DFT results

(101)-oriented alpha-cristobalite SiO2 with a silanol number of 4.9 OH/nm2 (all single silanols), reaction La-O-H* + GaMe3 → La-O-GaMe2* + CH4 (next cycle's ligand exchange; following O-H* + LaCp3 → O-La(C5H5)2* + CpH and then O-La(C5H5)2* + H2O → O-La(C5H5)(OH)* + CpH and then O-La(C5H5)(OH)* + H2O → O-La(OH)2* + CpH; the grafted La is bonded to two O and two OH of the surface), 1.63 nm² cell | transition-state theory on r²SCAN+rVV10 (remark: this method missed its lab check on barriers; the starting surface has a lower form) | log10 reaction rate (s⁻¹ per free site, from the gas, 1 Torr, 300 °C) 0.5 | log10 reaction rate (s⁻¹ per free site, from the gas, 1 Torr, 400 °C) 0.5 | lg(k/s⁻¹) for passage over the barrier from the adsorbed state at 100 °C -4.5 | lg(k/s⁻¹) for passage over the barrier from the adsorbed state at 200 °C -0.8 | lg(k/s⁻¹) for passage over the barrier from the adsorbed state at 300 °C 1.6 | lg(k/s⁻¹) for passage over the barrier from the adsorbed state at 400 °C 3.2
monoclinic HfO2, F-Sn pair (FO–SnHf), charge 0, spin 1/2, on the O site with 3 Hf at a mean 2.08 Å, about C1 symmetry, nucleus: O with 2 Hf at 2.01 to 2.10 Å and 1 Sn at 2.05 Å, 2.05 Å from the atom with the most spin | PBEsol on HSE06 geometries (remark: this charge is never the stable one) | ¹⁷O Fermi contact term -64.2 MHz | ¹⁷O dipolar hyperfine coupling T (A∥ = a_iso + 2T) -11.1 MHz | ¹⁷O NQCC -2.23 MHz | integrated spin magnetization in the atom's Voronoi volume 0.075 electrons